Computed values

Q: What does r2SCAN give for Al3P2As [Imm2] (remark: without LO-TO splitting)?
A: The highest-frequency Γ mode without LO–TO splitting is 438 1/cm.